Simulation summary

Calculations on barium tetrafluoroborate (space group C2/m) with r2SCAN yield a mass per unit volume of 3.72 g/cm³ and a formation energy ΔEcp relative to the most competing phases of -94 meV/atom.
With PBEsol+DMFT at 600 K, we obtain for Mn2SrO4 (space group C2221) (double counting: following, kelvin: 600) a proportion of states on the magnetic ions at the poorer edge of the DMFT band gap, defined as 0 if the gap is absent or set by a broad band of 66 %.
With r2SCAN+rVV10, we obtain for BiGeTaO6 (space group P-421m) a ΔHf of -2.14 eV per atom.
Experiment gives ScP3O9 (I-43d) a density of 2.53 g/cm³ (calculated from X-ray cell). With r2SCAN0, we obtain for scandium metaphosphate (space group Cc) a calculated min. direct gap of 8.71 eV, a mass per unit volume of 2.72 g/cm³ and a formation energy ΔEcp relative to the most competing phases of 8 meV/atom.
Calculations on CdInS2Cl (space group P3m1) (no spin) with rev-vdW-DF2 yield a mass per unit volume of 4.71 g/cm³.
With HSE06, we obtain for GePN3 (space group P21) a calculated band gap of 5.48 eV.
Calculations on SnHfBa2O6 (space group Fm-3m) with HSE06 yield a calculated band gap of 5.83 eV.
Calculations on CoNiNaF6 (space group Cm) with r2SCAN+U yield a net magnetization of 0.22 μB/atom.